When the reaction Al(acac)2* + F* + Hacac(g) → Al(acac)3* + HF(g) at a top Al atom (originally bonded to 5 F) on 5-coordinate surface site on α-AlF3(01-12) (surface unit cell of 1.92 nm²) is calculated with r²SCAN+rVV10 (remark: not checked against measurements; a state may be metastable), the energy of reaction for ligand uptake is 1.48 eV. When the reaction Al(CH3)* + F* + CH4(g) → Al(CH3)2* + HF(g) at a top Al atom (originally bonded to 3 F and 3 O) on α-Al2O3(0001) slab with a fluorinated surface holding 10.2 F per nm² (restructured surface, 1.37 nm² supercell) is calculated with RPBE//r²SCAN+rVV10 (remark: not checked against measurements; a state may be metastable; the starting site has a lower form; the surface has many rebuilt forms, and lower ones may exist), the energy of reaction for ligand uptake is 3.18 eV. We ran rev-vdW-DF2//r²SCAN+rVV10 on the reaction Zr* + F* + Hacac(g) → Zr(acac)* + HF(g) at a top Zr atom (originally bonded to already come out onto the surface, 6.4 Å from its site, and has 6 F) on F-terminated m-ZrO2(-111) (18.0 F nm⁻²) (restructured surface, 1.33 nm² supercell) (remark: not checked against measurements; includes a rearrangement of the surface; the surface has many rebuilt forms, and lower ones may exist; the surface is metastable, as it has a lower form) and found that its energy of reaction for ligand uptake is -0.74 eV. When the reaction Si* + F* + HI(g) → SiI* + HF(g) at a top Si atom (originally bonded to 3 O and 1 F) on non-crystalline SiO2 with 4.1 F atoms per square nanometre (surface unit cell of 1.45 nm²) is calculated with rev-vdW-DF2//r²SCAN+rVV10 (remark: not checked against measurements; one patch of a glass that a learned potential made), the energy of reaction for ligand uptake is 0.74 eV. When the reaction Hf(NMe3)* + NMe3(g) → Hf(NMe3)2* at a top Hf atom (originally bonded to 4 O and 3 Cl) on HfO2(-111) (monoclinic, chlorinated surface, 9.2 Cl/nm²) (surface unit cell of 1.31 nm²) is calculated with rev-vdW-DF2//r²SCAN+rVV10 (remark: not checked against measurements; a state may be metastable; includes the strain of a crowded layer; may include a rearrangement of the surface), the energy of reaction for ligand uptake is -0.57 eV. When the reaction Cu* + CH3OH(g) → Cu(OCH3)* + H* (on O) at a top Cu atom (originally bonded to 1 O) on unpassivated Cu2O(111) surface (surface unit cell of 1.24 nm²) is calculated with RPBE//r²SCAN+rVV10 (remark: not checked against measurements; its electronic state is in doubt), the energy of reaction for ligand uptake is -0.06 eV. When the reaction Al* + F* + HCl(g) → AlCl* + HF(g) at a top Al atom (originally bonded to 3 N and 3 F) on AlN(0001), with three F for every four top Al atoms (1.33 nm² cell) is calculated with r²SCAN+rVV10 (remark: not checked against measurements; the polar slab has an unscreened field), the energy of reaction for ligand uptake is -0.02 eV. When the reaction Rh(HCOO)2* + HCOOH(g) → Rh(HCOO)3* + 0.5 H2(g) at the added Rh atom (originally bonded to 3 Rh) on Rh(111) with one atom added on the surface (surface unit cell of 1.55 nm²) is calculated with r²SCAN+rVV10 (remark: not checked against measurements; a state may be metastable; its electronic state is in doubt; r2SCAN+rVV10's magnetism here may be an artefact), the energy of reaction for ligand uptake is -0.88 eV.